DFT results

Crystal, Space group, Case, Functional, Cubic forces at classical thermal displacements percent of harmonic, Four phonon percent of heat carrying phonons scattering, Tunnelling percent of conductivity
CaAl₄O₇, C2/c, at 600 K, DFT (r2SCAN), 19, 17, 31
Ca₃Ga₂N₄, C2/m, at 300 K, DFT (r2SCAN), 17, 4, 3